{"formula": "NaSnBrF2", "sg": "P21/m", "case": "119Sn Mössbauer spectrum", "xc": "DFT (r2SCAN)", "chemical isomer shift of tin relative to SnO₂ or CaSnO₃ [mm/s]": 3.82, "tin quadrupole splitting Δ [mm/s]": 1.44, "principal EFG component Vzz at the Sn site [×10²¹ V/m²]": -17.3, "electric field gradient asymmetry η at the tin nucleus": 0.18}
{"formula": "monoclinic In₃SnSe₆", "sg": "P2₁/m", "case": "Mössbauer signal from 119Sn nuclei", "xc": "r²SCAN+rVV10", "chemical isomer shift of tin relative to SnO₂ or CaSnO₃ [mm/s]": 2.67, "tin quadrupole splitting Δ [mm/s]": -0.16, "principal EFG component Vzz at the Sn site [×10²¹ V/m²]": 1.93, "electric field gradient asymmetry η at the tin nucleus": 0.29}
{"formula": "tetragonal PdSn₄", "sg": "P4/nbm", "case": "Mössbauer signal from 119Sn nuclei", "xc": "DFT (r2SCAN)", "chemical isomer shift of tin relative to SnO₂ or CaSnO₃ [mm/s]": 2.54, "tin quadrupole splitting Δ [mm/s]": -0.67, "principal EFG component Vzz at the Sn site [×10²¹ V/m²]": 7.72, "electric field gradient asymmetry η at the tin nucleus": 0.57}
{"formula": "orthorhombic GdNiSn", "sg": "Pnma", "case": "Mössbauer signal from 119Sn nuclei", "xc": "DFT (r2SCAN)", "chemical isomer shift of tin relative to SnO₂ or CaSnO₃ [mm/s]": 1.68}
{"formula": "monoclinic Pd₆AuSn", "sg": "C2/m", "case": "Mössbauer signal from 119Sn nuclei", "xc": "DFT (r2SCAN)", "chemical isomer shift of tin relative to SnO₂ or CaSnO₃ [mm/s]": 1.42, "tin quadrupole splitting Δ [mm/s]": 0.16, "principal EFG component Vzz at the Sn site [×10²¹ V/m²]": -1.69, "electric field gradient asymmetry η at the tin nucleus": 0.82}
{"formula": "Ba3Fe2SnO9", "sg": "P-3m1", "case": "119Sn Mössbauer spectrum", "xc": "DFT (r2SCAN)", "chemical isomer shift of tin relative to SnO₂ or CaSnO₃ [mm/s]": 0.19, "tin quadrupole splitting Δ [mm/s]": 0.04, "principal EFG component Vzz at the Sn site [×10²¹ V/m²]": -0.48, "electric field gradient asymmetry η at the tin nucleus": 0.00}
{"formula": "tetragonal In₄Sn₄Bi", "sg": "I4/mmm", "case": "Mössbauer signal from 119Sn nuclei", "xc": "DFT (r2SCAN)", "chemical isomer shift of tin relative to SnO₂ or CaSnO₃ [mm/s]": 2.95, "tin quadrupole splitting Δ [mm/s]": 0.18, "principal EFG component Vzz at the Sn site [×10²¹ V/m²]": -2.11, "electric field gradient asymmetry η at the tin nucleus": 0.35}
{"formula": "tetragonal LaRh₂SnP", "sg": "P4/nmm", "case": "Mössbauer signal from 119Sn nuclei", "xc": "DFT (r2SCAN)", "chemical isomer shift of tin relative to SnO₂ or CaSnO₃ [mm/s]": 1.67, "tin quadrupole splitting Δ [mm/s]": 1.03, "principal EFG component Vzz at the Sn site [×10²¹ V/m²]": -12.4, "electric field gradient asymmetry η at the tin nucleus": 0.00}
{"formula": "triclinic Ag₆ZnSn", "sg": "P1̄", "case": "Mössbauer signal from 119Sn nuclei", "xc": "DFT (r2SCAN)", "chemical isomer shift of tin relative to SnO₂ or CaSnO₃ [mm/s]": 2.12, "tin quadrupole splitting Δ [mm/s]": -0.79, "principal EFG component Vzz at the Sn site [×10²¹ V/m²]": 9.54, "electric field gradient asymmetry η at the tin nucleus": 0.04}
{"formula": "hexagonal Hf₄InSnC₂", "sg": "P6̄m2", "case": "Mössbauer signal from 119Sn nuclei", "xc": "DFT (r2SCAN)", "chemical isomer shift of tin relative to SnO₂ or CaSnO₃ [mm/s]": 2.02, "tin quadrupole splitting Δ [mm/s]": 2.43, "principal EFG component Vzz at the Sn site [×10²¹ V/m²]": -29.3, "electric field gradient asymmetry η at the tin nucleus": 0.00}
{"formula": "hexagonal Ca₅Al₅Sn", "sg": "P6̄m2", "case": "Mössbauer signal from 119Sn nuclei", "xc": "DFT (r2SCAN)", "chemical isomer shift of tin relative to SnO₂ or CaSnO₃ [mm/s]": 1.95, "tin quadrupole splitting Δ [mm/s]": -0.44, "principal EFG component Vzz at the Sn site [×10²¹ V/m²]": 5.26, "electric field gradient asymmetry η at the tin nucleus": 0.00}
{"formula": "monoclinic Al₄SnS₇", "sg": "Pc", "case": "Mössbauer signal from 119Sn nuclei", "xc": "DFT (r2SCAN)", "chemical isomer shift of tin relative to SnO₂ or CaSnO₃ [mm/s]": 3.56, "tin quadrupole splitting Δ [mm/s]": 1.26, "principal EFG component Vzz at the Sn site [×10²¹ V/m²]": -14.4, "electric field gradient asymmetry η at the tin nucleus": 0.55}
{"formula": "trigonal RbCdSnBr₆", "sg": "P3̄1c", "case": "Mössbauer signal from 119Sn nuclei", "xc": "r²SCAN+rVV10", "chemical isomer shift of tin relative to SnO₂ or CaSnO₃ [mm/s]": 2.84, "tin quadrupole splitting Δ [mm/s]": 0.02, "principal EFG component Vzz at the Sn site [×10²¹ V/m²]": -0.30, "electric field gradient asymmetry η at the tin nucleus": 0.01}
{"formula": "trigonal Sr₂PtSn₆", "sg": "P3̄m1", "case": "Mössbauer signal from 119Sn nuclei", "xc": "DFT (r2SCAN)", "chemical isomer shift of tin relative to SnO₂ or CaSnO₃ [mm/s]": 2.30, "tin quadrupole splitting Δ [mm/s]": 0.79, "principal EFG component Vzz at the Sn site [×10²¹ V/m²]": -8.99, "electric field gradient asymmetry η at the tin nucleus": 0.62}
{"formula": "hexagonal Y₃CrAl₃Sn₂", "sg": "P6̄2m", "case": "Mössbauer signal from 119Sn nuclei", "xc": "DFT (r2SCAN)", "chemical isomer shift of tin relative to SnO₂ or CaSnO₃ [mm/s]": 1.78, "tin quadrupole splitting Δ [mm/s]": 1.05, "principal EFG component Vzz at the Sn site [×10²¹ V/m²]": -12.7, "electric field gradient asymmetry η at the tin nucleus": 0.00}
{"formula": "orthorhombic Sc₄PdSnO", "sg": "Cmcm", "case": "Mössbauer signal from 119Sn nuclei", "xc": "DFT (r2SCAN)", "chemical isomer shift of tin relative to SnO₂ or CaSnO₃ [mm/s]": 1.79, "tin quadrupole splitting Δ [mm/s]": 0.38, "principal EFG component Vzz at the Sn site [×10²¹ V/m²]": -4.53, "electric field gradient asymmetry η at the tin nucleus": 0.17}